Q: What does r²SCAN give for RaAl4S7 (Pmn21) (at 600 K)?
A: The frequency below which heat is carried (50%) is 83 cm-1 and the frequency below which heat is carried (90%) is 347 cm-1.